Calculated properties

SbAsF<sub>8</sub> (P2<sub>1</sub>/m, No. 11) was studied in r2SCAN+rVV10, where its heat of formation equals -2.39 eV atom⁻¹.